First-principles data

| formula | symmetry | case | functional | remark | ΔE_f [eV atom⁻¹] | expt. |
|---|---|---|---|---|---|---|
| BSb | P63mc, hexagonal | - | GGA-PBE | - | 0.4 | - |
| YFe5 | P6/mmm, hexagonal | - | SevenNet-0 (machine-learned potential) | - | -0.1 | - |
| Ni3Ag2Cu | P3m1, trigonal | - | GGA-PBE | - | 0.2 | - |
| TaMoS4 | Pm, monoclinic | - | LDA | doubtful: it includes the strain energy of another functional's geometry | -1.2 | - |
| YLuO3 | R-3c | - | GGA-PBE | - | -3.4 | - |
| SiSeI2 | C2/m, monoclinic | - | PET-OMAD-S (machine-learned potential) | doubtful: it includes the strain energy of another functional's geometry | -0.1 | - |
| Sr2ZrTiO6 | I4/m, tetragonal | - | GGA-PBEsol | - | -3.3 | - |
| Ga2SeTe2 | R-3m | - | MACE-MPA-0 (machine-learned potential) | doubtful: it includes the strain energy of another functional's geometry | -0.3 | - |
| Ag2TaNbO6 | R3 | - | r²SCAN | doubtful: it includes the strain energy of another functional's geometry | -2.2 | - |
| Sr2MnAs2O9 | C2/c | - | PBE+U | - | -2.3 | - |
| CaLaAl8 | Cmmm | - | GGA-PBE | - | -0.3 | - |
| Mg3Zn3S5Se | P3m1, trigonal | - | GGA-PBE | - | -1.1 | - |
| ordered NiGe0.125Si0.875 | Cm, monoclinic | - | GGA-PBE | - | -0.5 | - |
| In4Ga2As3Sb3 | Amm2 | - | r²SCAN | doubtful: it includes the strain energy of another functional's geometry | 0.0 | - |
| VGeSi | I4mm, tetragonal | - | GGA-PBE | doubtful: it includes the strain energy of another functional's geometry | -0.2 | - |
| Ca2TiMnO6 | P4/mmm | - | GGA-PBE | not the ground state; doubtful: it includes the strain energy of another functional's geometry | -2.7 | - |
| YScInN3 | P-3m1, trigonal | ordered P-3m1 structure with 33% unlike-atom pairs | GGA-PBE | - | -1.1 | - |
| MnPt2Al | Fm-3m, cubic | - | PET-OMat-S (machine-learned potential) | - | -0.7 | - |
| Ca3SiS | P3m1, trigonal | - | PET-OMat-S (machine-learned potential) | - | -0.8 | - |
| AgAl5S8 | F-43m, cubic | - | GGA-PBE | - | -1.0 | - |
| ureyite (NaCrSi2O6) | - | - | PBE+U | - | -2.9 | - |
| MnNi3F8 | P2/m, monoclinic | - | GGA-PBEsol | - | -1.8 | - |
| ZnSiP2 | R3m, rhombohedral | - | rev-vdW-DF2 | - | -0.2 | ZnSiP2 (I-42d): formation enthalpy = -123.9 kJ/mol |
| KAgSiF6 | F-43m | - | GGA-PBE | - | -2.6 | - |
| Pd2CoNiSn2Si2 | Pm, monoclinic | - | MACE-MPA-0 (machine-learned potential) | - | -0.3 | - |
| Ge2SbAlTe5 | P3m1 | - | PET-OMat-S (machine-learned potential) | doubtful: it includes the strain energy of another functional's geometry | -0.2 | - |
| LaCoP3 | C2/m, monoclinic | - | GGA-PBE | doubtful: it includes the strain energy of another functional's geometry | -0.5 | - |
| ordered Hf0.75Zr0.25Se2 | P-1, triclinic | - | rev-vdW-DF2 | doubtful: it includes the strain energy of another functional's geometry | -1.3 | - |
| YNi2B2Si | I4/mmm, tetragonal | - | GGA-PBEsol | - | -0.2 | - |
| Zn5SSe2Te2 | R3m, rhombohedral | - | PET-MAD-S 1.6 (machine-learned potential) | - | -0.7 | - |
| PtLiSi | F-43m | - | SevenNet-l3i5 (machine-learned potential) | - | -0.6 | - |
| ZrNbCu2 | Amm2 | - | PET-OMat-S (machine-learned potential) | - | 0.0 | - |